At the HSE06 on r2SCAN geometries level, a Ga atom (neighbours O at 1.85, 1.87 and 1.92 Å; H at 1.60 Å; nearest metal Ga at 2.97 Å; 1.6 Å from the defect) at interstitial H (charge -1; as H on metal; nearest metals Ga at 1.6 Å, Zn at 2.0 Å, Ga at 2.8 Å, In at 3.0 Å and Ga at 3.3 Å) in non-crystalline InGaZnO4 (remark: such values missed their lab check; a learned potential made the glass; usually not the lowest form at this charge; includes a lasting rearrangement of the glass) shows a quadrupole coupling C_Q of ⁷¹Ga of -18.3 MHz and a field-gradient asymmetry η of 0.64.
According to rev-vdW-DF2//r2SCAN+rVV10, the etch step (*C)2SiF2 + HF(g) → (*C)SiF3 + *CH (HF breaking the Si-C back bond; once the site has reacted with 1 HF) on 4H-SiC(0001), with one H on each top Si atom (0.98 nm² cell) (remark: r2SCAN+rVV10 missed its lab check on barriers; on the hexagonally stacked one of this polytype's two terraces; other bonds change too) has a reverse barrier of 2.61 eV.
At the optB88-vdW//rev-vdW-DF2 level, CH2CH on the (10-15) surface of ruthenium (remark: the same calculation in rev-vdW-DF2 missed its lab check) shows a formation energy (against CH4(g) and H2(g)) of 1.34 eV.
At the DFT-r2SCAN level, an interstitial O atom (O_i) in alpha-Si3N4 [#159] (remark: the spin is unsure; a lower state may be missing) shows a unpaired electrons (charge +1) of 1, a unpaired electrons (charge 0) of 0.0, a unpaired electrons (charge -2) of 0.0 and a local moment on the O atom (charge +1, in its PAW sphere) of 0.56 μB.